| compound | system | functional | remark | result |
|---|---|---|---|---|
| amorphous 2:2:1 indium-gallium-zinc oxide | O atom (bonded to 1 In and 2 Ga at 1.82 to 2.23 Å), quenched, defect-free, sample ID 3 | r2SCAN with semicore states | such values missed their lab check; a learned potential made the glass | ¹⁷O quadrupolar coupling constant C_Q 5.01 MHz |
| amorphous InGaZnO4 of low density (5.24 g/cm³) | O atom (bonded to 2 In, 1 Ga and 1 Zn; 3.86 Å from the defect) at interstitial H (charge +1; as a hydroxyl; nearest metals Ga at 2.4 Å, Zn at 2.4 Å, In at 3.1 Å, Ga at 3.3 Å and Ga at 3.3 Å) | r2SCAN meta-GGA | such values missed their lab check; a learned potential made the glass; the sign means little, as η is near 1 | ¹⁷O quadrupolar coupling constant C_Q -2.30 MHz; asymmetry η_Q of the quadrupole coupling tensor 0.90 |
| amorphous In-Ga oxide (In:Ga = 3:1) | O atom (bonded to 3 In and 1 Ga; to 2 In and 1 Ga without the defect; 2.06 Å from the defect) at an O vacancy (charge +2; the missing O was bonded to 2 In and 2 Ga; nearest metals In at 2.2 Å, Ga at 2.4 Å, In at 2.5 Å, Ga at 2.6 Å and Ga at 3.4 Å) | HSE06 on r2SCAN geometries | such values missed their lab check; a learned potential made the glass; includes a lasting rearrangement of the glass | ¹⁷O quadrupolar coupling constant C_Q 3.61 MHz |
| amorphous 3:1:2 indium-gallium-zinc oxide | O atom (bonded to 2 In and 1 Zn at 1.93 to 2.13 Å), quenched, defect-free, sample ID 3 | r2SCAN with semicore states | such values missed their lab check; a learned potential made the glass | ¹⁷O quadrupolar coupling constant C_Q 5.52 MHz |
| amorphous 4:2:3 indium-gallium-zinc oxide | O atom (bonded to 3 In and 1 Ga; 3.19 Å from the defect) at an O vacancy (charge 0; the missing O was bonded to 3 In; nearest metals In at 1.6 Å, In at 2.0 Å, In at 2.2 Å, Ga at 3.0 Å and Zn at 3.2 Å) | r2SCAN meta-GGA | such values missed their lab check; a learned potential made the glass | ¹⁷O quadrupolar coupling constant C_Q 3.25 MHz; asymmetry η_Q of the quadrupole coupling tensor 0.55 |
| amorphous indium zinc oxide with an atomic In:Zn ratio of 1:1 | O atom (bonded to 1 In and 2 Zn; 2.70 Å from the defect) at interstitial H (charge -1; as H on metal; nearest metals Zn at 1.6 Å, Zn at 1.8 Å, In at 2.6 Å, In at 2.8 Å and Zn at 3.2 Å) | r2SCAN meta-GGA | such values missed their lab check; a learned potential made the glass; usually not the lowest form at this charge; includes a lasting rearrangement of the glass | ¹⁷O quadrupolar coupling constant C_Q 3.89 MHz; asymmetry η_Q of the quadrupole coupling tensor 0.16 |
| amorphous 1:3:2 indium-gallium-zinc oxide | O atom (bonded to 1 In, 1 Ga and 1 Zn; 2.63 Å from the defect) at an O vacancy holding one H (charge -1; as H on metal; the missing O was bonded to 1 In, 1 Ga and 2 Zn; nearest metals Zn at 1.4 Å, Ga at 1.6 Å, Zn at 2.3 Å, In at 2.4 Å and Ga at 3.4 Å) | LAK on r2SCAN geometries | such values missed their lab check; a learned potential made the glass; it may ionize in a larger cell; metals trap two of the electrons, and in HSE06 such forms are almost never as stable as charge +1 | ¹⁷O quadrupolar coupling constant C_Q 5.28 MHz |
| amorphous indium gallium oxide with an atomic In:Ga ratio of 1:5 | O atom (bonded to 1 In and 2 Ga; 2.62 Å from the defect) at an O vacancy holding two H (charge +2; as one H on metal and a hydroxyl; the missing O was bonded to 1 In and 3 Ga; nearest metals Ga at 1.9 Å, Ga at 2.2 Å, Ga at 2.3 Å, In at 2.5 Å and Ga at 3.6 Å) | HSE06 on r2SCAN geometries | such values missed their lab check; a learned potential made the glass | ¹⁷O quadrupolar coupling constant C_Q 6.00 MHz |
| amorphous gallium zinc oxide with an atomic Ga:Zn ratio of 1:5 | O atom (bonded to 1 Ga and 3 Zn; 3.76 Å from the defect) at interstitial H (charge -1; as a hydroxyl; nearest metals Zn at 2.5 Å, Zn at 2.5 Å, Zn at 2.6 Å, Zn at 2.6 Å and Zn at 3.1 Å) | LAK on r2SCAN geometries | such values missed their lab check; a learned potential made the glass; metals trap two of the electrons, and in HSE06 such forms are almost never as stable as charge +1; includes a lasting rearrangement of the glass | ¹⁷O quadrupolar coupling constant C_Q 1.61 MHz |
| amorphous 2:1:1 indium-gallium-zinc oxide | O atom (bonded to 3 In; 1.61 Å from the defect) at interstitial H (charge -1; as a hydroxyl; nearest metals In at 2.8 Å, In at 2.8 Å, In at 2.9 Å, In at 3.0 Å and In at 3.1 Å) | LAK on r2SCAN geometries | such values missed their lab check; a learned potential made the glass; it may ionize in a larger cell; metals trap two of the electrons, and in HSE06 such forms are almost never as stable as charge +1; includes a lasting rearrangement of the glass; the sign means little, as η is near 1 | ¹⁷O quadrupolar coupling constant C_Q -2.51 MHz |
| amorphous In-Ga oxide (In:Ga = 2:1) | O atom (bonded to 4 In; 3.64 Å from the defect) at an O vacancy (charge +2; the missing O was bonded to 3 In and 1 Ga; nearest metals In at 2.1 Å, Ga at 2.1 Å, In at 2.4 Å, In at 2.7 Å and Ga at 3.1 Å) | LAK on r2SCAN geometries | such values missed their lab check; a learned potential made the glass | ¹⁷O quadrupolar coupling constant C_Q 2.59 MHz |
| amorphous gallium zinc oxide with an atomic Ga:Zn ratio of 5:1 | O atom (bonded to 3 Ga at 1.84 to 2.05 Å), quenched, defect-free, sample ID 1 | r2SCAN with semicore states | such values missed their lab check; a learned potential made the glass | ¹⁷O quadrupolar coupling constant C_Q 6.70 MHz |
| amorphous 4:1:1 indium-gallium-zinc oxide | O atom (bonded to 3 In and 1 Ga; 3.37 Å from the defect) at interstitial H (charge -1; as a hydroxyl; nearest metals In at 2.4 Å, Zn at 2.6 Å, In at 2.8 Å, In at 2.8 Å and In at 3.1 Å) | r2SCAN meta-GGA | such values missed their lab check; a learned potential made the glass; metals trap two of the electrons, and in HSE06 such forms are almost never as stable as charge +1; includes a lasting rearrangement of the glass | ¹⁷O quadrupolar coupling constant C_Q 1.82 MHz; asymmetry η_Q of the quadrupole coupling tensor 0.60 |
| amorphous indium zinc oxide with an atomic In:Zn ratio of 5:1 | O atom (bonded to 3 In and 1 Zn; 2.61 Å from the defect) at interstitial H (charge -1; as H on metal; nearest metals In at 1.9 Å, In at 1.9 Å, In at 2.1 Å, In at 3.0 Å and In at 3.2 Å) | r2SCAN meta-GGA | such values missed their lab check; a learned potential made the glass; usually not the lowest form at this charge | ¹⁷O quadrupolar coupling constant C_Q -1.52 MHz; asymmetry η_Q of the quadrupole coupling tensor 0.31 |
| amorphous In-Ga-Zn oxide (In:Ga:Zn = 2:1:2) | O atom (bonded to 1 In, 1 Ga and 2 Zn; 3.39 Å from the defect) at an O vacancy (charge +2; the missing O was bonded to 1 In and 3 Zn; nearest metals Zn at 1.8 Å, Zn at 2.7 Å, In at 3.1 Å, Zn at 3.5 Å and Ga at 3.6 Å) | HSE06 on r2SCAN geometries | such values missed their lab check; a learned potential made the glass; includes a lasting rearrangement of the glass; the sign means little, as η is near 1 | ¹⁷O quadrupolar coupling constant C_Q -2.81 MHz |
| amorphous 5:1:3 indium-gallium-zinc oxide | O atom (of a hydroxyl; neighbours In at 2.24 Å (which has 6 O), In at 2.31 Å (5 O), In at 2.33 Å (6 O); H at 0.982 Å; 0.98 Å from the defect) at interstitial H (charge -1; as a hydroxyl; nearest metals In at 2.4 Å, In at 2.6 Å, In at 2.6 Å, Ga at 2.7 Å and In at 3.0 Å) | HSE06 on r2SCAN geometries | such values missed their lab check; a learned potential made the glass; the structure isn't a minimum in HSE06; it may ionize in a larger cell; metals trap two of the electrons, and in HSE06 such forms are almost never as stable as charge +1 | ¹⁷O quadrupolar coupling constant C_Q -4.93 MHz; asymmetry η_Q of the quadrupole coupling tensor 0.42 |
| amorphous In2O3 | O atom (bonded to 3 In at 2.07 to 2.22 Å), quenched, defect-free, sample ID 3 | r2SCAN meta-GGA | such values missed their lab check; a learned potential made the glass | ¹⁷O quadrupolar coupling constant C_Q 3.98 MHz; asymmetry η_Q of the quadrupole coupling tensor 0.59 |
| amorphous 10:1:1 indium-gallium-zinc oxide | O atom (bonded to 4 In at 2.17 to 2.36 Å), quenched, defect-free, sample ID 4 | LAK on r2SCAN geometries | such values missed their lab check; a learned potential made the glass | ¹⁷O quadrupolar coupling constant C_Q 2.30 MHz |
| amorphous In-Ga-Zn oxide (In:Ga:Zn = 1:3:6) | O atom (bonded to 4 Zn; 3.56 Å from the defect) at an O vacancy holding two H (charge +2; as one H on metal and a hydroxyl; the missing O was bonded to 1 Ga and 3 Zn; nearest metals Ga at 1.7 Å, Zn at 2.0 Å, Zn at 2.1 Å, Zn at 2.4 Å and Ga at 3.3 Å) | LAK on r2SCAN geometries | such values missed their lab check; a learned potential made the glass; includes a lasting rearrangement of the glass | ¹⁷O quadrupolar coupling constant C_Q 1.73 MHz |
| amorphous In-Ga oxide (In:Ga = 1:1) | O atom (bonded to 1 In and 2 Ga at 1.88 to 2.27 Å), defect-free, quenched sample 3 | LAK on r2SCAN geometries | such values missed their lab check; a learned potential made the glass | ¹⁷O quadrupolar coupling constant C_Q 4.42 MHz |
| amorphous 1:1:2 indium-gallium-zinc oxide | O atom (bonded to 1 In and 3 Zn; 2.63 Å from the defect) at an O vacancy holding one H (charge -1; as H on metal; the missing O was bonded to 2 In and 2 Zn; nearest metals Zn at 1.6 Å, In at 1.9 Å, Zn at 2.3 Å, In at 2.8 Å and Zn at 3.5 Å) | LAK on r2SCAN geometries | such values missed their lab check; a learned potential made the glass; metals trap two of the electrons, and in HSE06 such forms are almost never as stable as charge +1 | ¹⁷O quadrupolar coupling constant C_Q -1.87 MHz |
| amorphous 3:1:1 indium-gallium-zinc oxide | O atom (bonded to 2 In and 1 Zn at 2.09 to 2.12 Å), quenched, defect-free, sample ID 1 | LAK on r2SCAN geometries | such values missed their lab check; a learned potential made the glass | ¹⁷O quadrupolar coupling constant C_Q -2.00 MHz |
| amorphous Ga2O3 | O atom (bonded to 3 Ga; to 4 Ga without the defect; 3.39 Å from the defect) at interstitial H (charge +1; as a hydroxyl; nearest metals Ga at 2.4 Å, Ga at 2.4 Å, Ga at 2.7 Å, Ga at 2.7 Å and Ga at 2.7 Å) | r2SCAN meta-GGA | such values missed their lab check; a learned potential made the glass | ¹⁷O quadrupolar coupling constant C_Q -4.99 MHz; asymmetry η_Q of the quadrupole coupling tensor 0.66 |
| amorphous 2:3:1 indium-gallium-zinc oxide | O atom (bonded to 3 Ga; 3.54 Å from the defect) at an O vacancy (charge +2; the missing O was bonded to 1 In, 1 Ga and 1 Zn; nearest metals In at 2.8 Å, Zn at 2.9 Å, Ga at 3.1 Å, In at 3.3 Å and Ga at 3.5 Å) | LAK on r2SCAN geometries | such values missed their lab check; a learned potential made the glass; includes a lasting rearrangement of the glass | ¹⁷O quadrupolar coupling constant C_Q 5.20 MHz |